Calculations on neutral Te on the As site in a sheet of As2Te3 (supercell of 30 atoms) with PBEsol (remark: doubtful: it relaxed to a cell whose proportions differ from the given one's by over 8%) yield a valence band maximum below the vacuum level of 4.42 eV.

With LDA, we obtain for MgTiB4 (space group P6/mmm) a V/N of 8.8 A^3/atom.

With PBEsol, we obtain for the (10-10) surface of TaC (space group P63mc) (11.8 Å film) a mean distance to the closest neighbouring atom of 2.041 Å, a vertical distance between the film's topmost and bottommost nuclei of 10.75 Å and a shortest interatomic contact of 1.968 Å.

Calculations on orthorhombic La3Ag2Au2Sn4 (space group Imm2) with r2SCAN+SOC yield a N(E) within ~0.4 eV of EF of 0.260 states/eV per atom.